DFT results

PET-OMat-S (machine-learned potential) run on Fe2PtPd9 (space group P4/mmm) finished: volume = 14.9 Å³/atom
PBE run on SnLa2TiO6 (space group R-3) finished: density = 6.044 g/cm³, mean distance to the nearest neighbour = 2.116 Å, lattice constant a = 6.069 Å, lattice constant c = 13.96 Å, mean distance from the Sn site to its 6 nearest neighbours = 2.452 Å